Calculated properties

r2SCAN+U gives Cu4 Mg2 O21 V6 (space group P1) a formation energy per atom of -2.09 eV per atom.

r2SCAN predicts that Cu2 In5 Zr4 (space group I4/mmm) has a formation energy per atom of -0.25 eV per atom.

r2SCAN gives Pt3 Sc2 Ti1 (space group P4/mmm) a formation energy per atom of -1.15 eV per atom.

r2SCAN predicts that SrCaSi (space group Pnma) has a formation energy per atom of -0.55 eV per atom.